Calculated properties

Calculations on an In atom (with a share of the trapped electrons; neighbours O at 2.09, 2.17 and 2.23 Å; nearest metal Zn at 2.62 Å; 2.74 Å from the defect) at interstitial H (charge -1; as a hydroxyl; nearest metals Zn at 2.3 Å, Zn at 2.5 Å, Zn at 2.7 Å, In at 2.7 Å and In at 2.7 Å) in amorphous In-Zn-O with In:Zn = 1:3 with r2SCAN meta-GGA (remark: such values missed their lab check, which had only other elements; a learned potential made the glass; it may ionize in a larger cell; metals trap two of the electrons, and in HSE06 such forms are almost never as stable as charge +1) yield a quadrupole coupling C_Q of ¹¹⁵In of -256 MHz and a field-gradient asymmetry η of 0.79. Calculations on an In atom (bonded to 5 O and 1 H; to 5 O without the defect; 1.91 Å from the defect) at interstitial H (charge -1; as H on metal; nearest metals Ga at 1.7 Å, In at 1.9 Å, Ga at 3.1 Å, Ga at 3.2 Å and In at 3.2 Å) in amorphous In-Ga oxide (In:Ga = 1:2) with r2SCAN meta-GGA (remark: such values missed their lab check, which had only other elements; a learned potential made the glass; usually not the lowest form at this charge; includes a lasting rearrangement of the glass) yield a quadrupole coupling C_Q of ¹¹⁵In of 133 MHz and a field-gradient asymmetry η of 0.62. Calculations on an In atom (bonded to 6 O; 3.86 Å from the defect) at interstitial H (charge -1; as a hydroxyl; nearest metals Zn at 2.5 Å, Zn at 2.6 Å, In at 2.7 Å, In at 2.8 Å and In at 2.9 Å) in amorphous In-Zn-O with In:Zn = 2:1 with r2SCAN meta-GGA (remark: such values missed their lab check, which had only other elements; a learned potential made the glass; metals trap two of the electrons, and in HSE06 such forms are almost never as stable as charge +1; includes a lasting rearrangement of the glass) yield a quadrupole coupling C_Q of ¹¹⁵In of -196 MHz and a field-gradient asymmetry η of 0.80. With r2SCAN meta-GGA, we obtain for an In atom (bonded to 5 O; 3.83 Å from the defect) at an O vacancy (charge +2; the missing O was bonded to 4 Zn; nearest metals Zn at 1.9 Å, Zn at 2.2 Å, Zn at 2.5 Å, Zn at 2.5 Å and Zn at 3.3 Å) in amorphous In-Zn-O with In:Zn = 1:5 (remark: such values missed their lab check, which had only other elements; a learned potential made the glass) a quadrupole coupling C_Q of ¹¹⁵In of 359 MHz and a field-gradient asymmetry η of 0.28. With r2SCAN meta-GGA, we obtain for an In atom (bonded to 6 O at 2.08 to 2.48 Å) in In2O3 with an amorphous structure (defect-free, quenched sample 5) (remark: such values missed their lab check, which had only other elements; a learned potential made the glass) a quadrupole coupling C_Q of ¹¹⁵In of 218 MHz and a field-gradient asymmetry η of 0.77. Calculations on an In atom (bonded to 6 O; to 7 O without the defect; 2.96 Å from the defect) at interstitial H (charge +1; as a hydroxyl; nearest metals Ga at 2.4 Å, In at 2.5 Å, In at 2.8 Å, In at 2.9 Å and In at 3.0 Å) in amorphous mixed oxide of indium, gallium and zinc in the atomic proportions 3:2:1 with r2SCAN meta-GGA (remark: such values missed their lab check, which had only other elements; a learned potential made the glass) yield a quadrupole coupling C_Q of ¹¹⁵In of -283 MHz and a field-gradient asymmetry η of 0.58. With LAK on r²SCAN geometries, we obtain for an In atom (neighbours O at 2.02, 2.19, 2.28, 2.30 and 2.64 Å; H at 1.83 Å; nearest metal In at 3.17 Å; 1.83 Å from the defect) at interstitial H (charge -1; as H on metal; nearest metals In at 1.8 Å, In at 2.3 Å, In at 2.4 Å, In at 3.6 Å and In at 3.7 Å) in amorphous In-Zn-O with In:Zn = 5:1 (remark: such values missed their lab check, which had only other elements; a learned potential made the glass; usually not the lowest form at this charge; includes a lasting rearrangement of the glass) a quadrupole coupling C_Q of ¹¹⁵In of 322 MHz and a field-gradient asymmetry η of 0.79. With LAK on r²SCAN geometries, we obtain for an In atom (bonded to 4 O and 1 H; to 5 O without the defect; 1.83 Å from the defect) at an O vacancy with one H 2.9 Å away (charge -1; as H on metal; the missing O was bonded to 3 In and 1 Zn; the metals nearest to the vacant site are In at 1.9 Å, In at 2.1 Å, Zn at 2.2 Å, In at 2.2 Å and In at 3.6 Å) in amorphous mixed oxide of indium, gallium and zinc in the atomic proportions 4:1:1 (remark: such values missed their lab check, which had only other elements; a learned potential made the glass; it may ionize in a larger cell; metals trap two of the electrons, and in HSE06 such forms are almost never as stable as charge +1) a quadrupole coupling C_Q of ¹¹⁵In of -314 MHz. Calculations on an In atom (bonded to 6 O; 3.81 Å from the defect) at an O vacancy (charge 0; the missing O was bonded to 2 In and 1 Ga; nearest metals Ga at 1.6 Å, In at 1.9 Å, In at 2.6 Å, Ga at 3.1 Å and In at 3.6 Å) in amorphous In-Ga-O with In:Ga = 2:1 with LAK on r²SCAN geometries (remark: such values missed their lab check, which had only other elements; a learned potential made the glass; the sign means little, as η is near 1) yield a quadrupole coupling C_Q of ¹¹⁵In of 241 MHz. Calculations on an In atom (bonded to 6 O at 2.08 to 2.61 Å) in amorphous In-Zn oxide (In:Zn = 1:2) (defect-free, quenched sample 3) with r2SCAN meta-GGA (remark: such values missed their lab check, which had only other elements; a learned potential made the glass; the sign means little, as η is near 1) yield a quadrupole coupling C_Q of ¹¹⁵In of 134 MHz and a field-gradient asymmetry η of 0.94. With LAK on r²SCAN geometries, we obtain for an In atom (neighbours O at 2.04, 2.08, 2.15, 2.32 and 2.37 Å; nearest metal Zn at 3.09 Å; 2.16 Å from the defect) at an O vacancy (charge +2; the missing O was bonded to 4 In; nearest metals In at 2.2 Å, In at 2.4 Å, In at 2.5 Å, In at 2.8 Å and Zn at 3.3 Å) in amorphous mixed oxide of indium, gallium and zinc in the atomic proportions 3:1:1 (remark: such values missed their lab check, which had only other elements; a learned potential made the glass; includes a lasting rearrangement of the glass) a quadrupole coupling C_Q of ¹¹⁵In of -309 MHz and a field-gradient asymmetry η of 0.64. With HSE06 on r²SCAN geometries, we obtain for an In atom (bonded to 6 O; 3.43 Å from the defect) at an O vacancy holding one H (charge +1; as H on metal; the missing O was bonded to 3 In and 1 Ga; nearest metals Ga at 1.8 Å, In at 2.2 Å, In at 2.3 Å, In at 2.8 Å and Ga at 3.4 Å) in amorphous In-Ga oxide (In:Ga = 3:1) (remark: such values missed their lab check, which had only other elements; a learned potential made the glass; the sign means little, as η is near 1) a quadrupole coupling C_Q of ¹¹⁵In of -197 MHz.